First-principles data

When orthorhombic ZnScGaO4 [Imma] is calculated with r²SCAN, the effective mass of holes in the a direction is 1.2 m_e, the hole mass parallel to the c-axis is 2.6 m_e and the hole mass along the b-axis is 3.9 m_e.
We ran r²SCAN+rVV10 on triclinic C15H15NO5 [P-1] and found that its effective mass of holes at 10° to the c-axis is 3.4 m_e and its effective mass of holes at 10° to the bc-plane normal is 3.9 m_e.